First-principles data

compound & case & method & remark & result \\
\hline
polar orthorhombic (Pca21) ZrO2 with Y on 6.25% of the cation sites and compensating vacancies on 1.56% of the O sites & (001) film at -3% biaxial strain, one quasi-random Zr30Y2O63 cell, uniform polarization reversal with oxygen crossing the cation planes, through Pbcm & r²SCAN+rVV10 & - & average relative displacement of anions and cations on polarization reversal 0.704 Å; anion effective charge Z$_{eff}$ averaged over its displacement -1.93 e \\
N at the Σ7 (0001) twist grain boundary in hcp Ru & most stable site, one solute atom per 1.33 nm² & r2SCAN & - & nearest Ru neighbour distance from the N solute 1.96 Å; q$_{Bader}$ of the N solute -1.09 e; N solute Voronoi volume 9.1 Å3 \\
Co at the Cu(111)‖3C-SiC(111) coincidence interface, SiC being Si-terminated & one impurity atom per 0.72 nm², near-coincidence match of 13:9 surface cells, in-plane rotation 13.9°, misfit accommodated by straining SiC -1.4% and -1.4% & RPBE & not checked against measurements; an idealized interface, with no sites tried inside the SiC & solute segregation energy to the lowest-energy site from a substitutional site in bulk Cu (negative if bound) -0.40 eV \\
amorphous 1:1:2 indium-gallium-zinc oxide & O atom (bonded to 4 Zn at 1.90 to 1.97 Å), melt-quench model no. 3, without defects & r²SCAN with semicore states & such values missed their lab check; a learned potential made the glass & C_Q (e²qQ/h) of ¹⁷O -2.61 MHz \\